Simulation summary

Task: estimate the r2SCAN result for Mn3Fe5As4 (space group P4mm).
Answer: mass density 7.13 g cm⁻³, decomposition energy (negative if stable) 23 meV atom⁻¹, atomization energy per atom 3.93 eV per atom and density of states at the Fermi level 0.41 per eV per atom

Task: estimate the r2SCAN result for K2C2O5 (space group Pmc21).
Answer: net magnetization 0.00 μB per atom

Task: estimate the r2SCAN result for Heusler Ni₂FeAl.
Answer: net magnetization 0.94 μB per atom

Task: estimate the r2SCAN result for KIr2As2 (space group I4/mmm).
Answer: formation energy -0.54 eV per atom

Task: estimate the PBE against the same mixture result for Li2AgBi (space group F-43m) (compare: mixture).
Answer: energy above the competing phase assemblage with the Perdew-Burke-Ernzerhof functional 3 meV atom⁻¹

Task: estimate the r2SCAN+rVV10 result for Mg₂HgAs₂ (space group P3m1, trigonal).
Answer: incompressibility 61 GPa

Task: estimate the PBEsol+DMFT at 600 K with a fixed double counting result for Co₃Ni₂Cu (space group P3̄m1, trigonal) (double counting: fixed, kelvin: 600).
Answer: percentage of magnetic-ion-derived states at the poorer edge of the DMFT gap E_g, reported as 0 if E_g is zero or set by a wide band 0.0 %

Q: What does r2SCAN+U give for Ba₂FeO₄ (space group P2₁/c, monoclinic)?
A: The volume per atom is 17.0 Å³ per atom.